DFT results

formula, symmetry, theory, "electrons per atom (filled shells, As 4p)", "band centre from the valence band top (filled shells, As 4p) [eV]"
AsCaMgSbSr, "Cmc2_1, #36", r2SCAN+rVV10, 5.0, -1.73